Simulation summary

TaAu5 (space group Cmmm) | LDA (remark: doubtful: it includes the strain energy of another functional's geometry) | enthalpy of formation: 0.04 eV/atom
Ag3TaSeTe3 (space group No. 160) | PET-OMat-S (machine-learned potential) | bulk modulus K: 43 GPa